Ga₆TeS₂Se₃, free-standing 2D crystal | DFT-LDA (remark: doubtful: it includes the strain energy of another functional's geometry) | energy of mixing from Ga2TeSe and Ga2SSe as such sheets -10.06 meV/atom